DFT (r2SCAN) predicts that the point defect Pd_Si in disilicon dinitride oxide (#36) has a QTAIM charge of the Pd atom with the defect in the +2 charge state of 1.30 e, a QTAIM charge of the Pd atom with the defect in the +1 charge state of 1.23 e, a QTAIM charge of the Pd atom with the defect in the -1 charge state of 1.02 e, a QTAIM charge of the Pd atom with the defect in the -3 charge state of 0.33 e and a QTAIM charge of the Pd atom with the defect in the -4 charge state of -0.09 e.
r2SCAN+rVV10 predicts that the point defect Pd_i in rhombohedral germanium telluride has a QTAIM charge of the Pd atom with the defect in the 0 charge state of -0.29 e.
DFT (r2SCAN) gives the point defect Pd_i in zinc-blende gallium arsenide a QTAIM charge of the Pd atom with the defect in the 0 charge state of -0.33 e.